We ran LAK on r2SCAN geometries on an In atom (neighbours O at 2.07, 2.08, 2.12, 2.17 and 2.22 Å; nearest metal Ga at 2.84 Å; 5.06 Å from the defect) at an O vacancy (charge +1; the missing O was bonded to 1 In and 2 Ga; nearest metals In at 1.7 Å, Ga at 1.8 Å, Ga at 2.3 Å, Ga at 3.2 Å and Ga at 3.6 Å) in a-InGaZnO4 at a low density of 4.75 g/cm³ (remark: a learned potential made the glass; this form is never the stable one in HSE06) and found that its local s spin magnetization inside the PAW sphere is 0.010 electrons, its α minus β p-electron population in the atom's PAW sphere is 0.006 electrons and its d-projected spin population within the atomic PAW sphere is 0.001 electrons.